| Formula | System | Method | Remark | Result |
|---|---|---|---|---|
| Cu (111), bare | reaction [C2F3O2]* + HfCp(NMe2)3 → NMe2* + [C2F3O2]Hf(C5H5)(NMe2)2* (HfCp(NMe2)3 = (cyclopentadienyl)tris(dimethylamido)hafnium) at a full inhibitor layer of CF3COOH (bound by CF3COOH → C2O2F3* + ½ H2; 6.1 per nm²), less one molecule per cell,, 1.48 nm² cell, gas at 10 Pa | transition-state theory on r2SCAN+rVV10 | not checked against measurements; from a constrained structure, not a true saddle; the adsorbed precursor is ionized, so this holds only at about one per cell; with estimated vibrations | log10 of the net rate per site in s⁻¹ at 150 °C, ignoring competing reactions -12.5; log10 of the net rate per site in s⁻¹ at 250 °C, ignoring competing reactions -10.7; log10 of the net rate per site in s⁻¹ at 350 °C, ignoring competing reactions -9.3 |
| a-HfO2 slab with 6.7 surface OH per nm² | reaction C3H9OSi* + H2O → C3H10OSi + OH* at a full inhibitor layer of hexamethyldisilazane (bound by SiMe3(NHSiMe3) + H* → SiC3H9* + SiC3H11N; 2.5 per nm²), 1.19 nm² cell, gas at 10 Pa | transition-state theory on ωB97M-V//r2SCAN+rVV10 | r2SCAN+rVV10 missed its lab check on layers' densities and losses; one patch of a glass that a learned potential made | log10 of the net rate per site in s⁻¹ at 150 °C, ignoring competing reactions -1.1; log10 of the net rate per site in s⁻¹ at 250 °C, ignoring competing reactions -0.8; log10 of the net rate per site in s⁻¹ at 350 °C, ignoring competing reactions -0.6; log10 of the net rate per site in s⁻¹ at 450 °C, ignoring competing reactions -0.4 |
| a-SiO2 slab with 4.1 surface OH per nm² | reaction Mo(cht)(CO)3 → Mo(cht)(CO)2* + CO (Mo(cht)(CO)3 = tricarbonyl(cycloheptatriene)molybdenum) at a full inhibitor layer of bis(dimethylamino)dimethylsilane (bound by SiMe2(NMe2)2 + H* → SiC4H12N* + C2H7N; 2.1 per nm²), 1.45 nm² cell, gas at 10 Pa | transition-state theory on rev-vdW-DF2//r2SCAN+rVV10 | not checked against measurements; an unconfirmed saddle; one patch of a glass that a learned potential made; other bonds change too; the slab has a lower form; with estimated vibrations | log10 of the net rate per site in s⁻¹ at 150 °C, ignoring competing reactions -22.0; log10 of the net rate per site in s⁻¹ at 250 °C, ignoring competing reactions -18.0; log10 of the net rate per site in s⁻¹ at 350 °C, ignoring competing reactions -15.3 |
| amorphous Si3N4 with 4.3 NH2 and 4.3 NH per nm² | reaction N-[C4H8O]* + Hf(OtBu)4 → N-Hf(OtBu)3* + [C4H8O]OtBu* (Hf(OtBu)4 = tetrakis(tert-butoxo)hafnium) at a full inhibitor layer of butanal (bound by butanal → C4H8O*; 0.9 per nm²), 1.16 nm² cell, gas at 10 Pa | transition-state theory on rev-vdW-DF2//r2SCAN+rVV10 | not checked against measurements; a higher saddle may lie on the way; an unconfirmed saddle; crowded by its periodic images; its edge-sharing tetrahedra may be unusually reactive; one patch of a glass that a learned potential made; the product can fall back, so it assumes a further step that takes 1 s; the slab has a lower form; with estimated vibrations | log10 of the net rate per site in s⁻¹ at 150 °C, ignoring competing reactions -25.0; log10 of the net rate per site in s⁻¹ at 250 °C, ignoring competing reactions -23.8; log10 of the net rate per site in s⁻¹ at 350 °C, ignoring competing reactions -23.2 |
| W (110), bare | reaction TaCl5 → TaCl5* (between the inhibitors) at a full inhibitor layer of (dimethylamino)trimethylsilane (bound by SiMe3(NMe2) → SiC5H14N* + ½ H2; 2.0 per nm²), 1.48 nm² cell, gas at 10 Pa | transition-state theory on r2SCAN+rVV10 | not checked against measurements; from a constrained structure, not a true saddle; the inhibitors move aside, over an unknown barrier; the top may be a constrained point on the way into the layer; with estimated vibrations | log10 of the net rate per site in s⁻¹ at 250 °C, ignoring competing reactions 3.5; log10 of the net rate per site in s⁻¹ at 400 °C, ignoring competing reactions 2.7; log10 of the net rate per site in s⁻¹ at 550 °C, ignoring competing reactions 2.2 |
| a-Al2O3 slab with 7.2 surface OH per nm² | reaction O-[C4H12NSi]* + MoCl5 → O-MoCl4* + [C4H12NSi]Cl at a full inhibitor layer of bis(dimethylamino)dimethylsilane (bound by SiMe2(NMe2)2 + H* → SiC4H12N* + C2H7N; 1.8 per nm²), less one molecule per cell,, 1.11 nm² cell, gas at 10 Pa | transition-state theory on HSE06-D3(BJ)//r2SCAN+rVV10 | not checked against measurements; an unconfirmed saddle; one patch of a glass that a learned potential made; other bonds change too; the slab has a lower form; with estimated vibrations | log10 of the net rate per site in s⁻¹ at 250 °C, ignoring competing reactions 4.0; log10 of the net rate per site in s⁻¹ at 400 °C, ignoring competing reactions 4.1; log10 of the net rate per site in s⁻¹ at 550 °C, ignoring competing reactions 4.0 |
| Ru (0001), bare | reaction benzotriazole → C6H4N3* + H* (by N-H scission), 1.01 nm² cell, gas at 10 Pa | transition-state theory on rev-vdW-DF2//r2SCAN+rVV10 | this method missed its lab check on sticking probabilities; with estimated vibrations | log10 of the net rate per site in s⁻¹ at 150 °C, ignoring competing reactions 4.4; log10 of the net rate per site in s⁻¹ at 250 °C, ignoring competing reactions 4.3; log10 of the net rate per site in s⁻¹ at 350 °C, ignoring competing reactions 4.3; log10 of the net rate per site in s⁻¹ at 450 °C, ignoring competing reactions 4.3 |
| amorphous Ta2O5 with 4.7 OH per nm² | reaction C5H13O3Si* + H2 → C5H14O3Si + H* at a full inhibitor layer of trimethoxy(propyl)silane (bound by Si(nPr)(OMe)3 + H* → SiC5H13O2* + CH4O; 1.6 per nm²), 1.27 nm² cell, gas at 10 Pa | transition-state theory on HSE06-D3(BJ)//r2SCAN+rVV10 | r2SCAN+rVV10 missed its lab check on layers' densities and losses; one patch of a glass that a learned potential made; the loss may only thin the layer; the slab has a lower form; with estimated vibrations | log10 of the net rate per site in s⁻¹ at 150 °C, ignoring competing reactions -26.5; log10 of the net rate per site in s⁻¹ at 250 °C, ignoring competing reactions -19.6; log10 of the net rate per site in s⁻¹ at 350 °C, ignoring competing reactions -14.9; log10 of the net rate per site in s⁻¹ at 450 °C, ignoring competing reactions -11.5 |
| pristine (100) surface of TiN | reaction tBuCOOH → O2CtBu* + H* (by O-H scission, with the H going to the surface's N; tBuCOOH = pivalic acid), 1.16 nm² cell, gas at 10 Pa | transition-state theory on r2SCAN+rVV10 | this method missed its lab check on sticking probabilities; no saddle was found; the product can fall back, so it assumes a further step that takes 1 s | log10 of the net rate per site in s⁻¹ at 150 °C, ignoring competing reactions 4.4; log10 of the net rate per site in s⁻¹ at 250 °C, ignoring competing reactions 4.3; log10 of the net rate per site in s⁻¹ at 350 °C, ignoring competing reactions 2.2; log10 of the net rate per site in s⁻¹ at 450 °C, ignoring competing reactions 0.0 |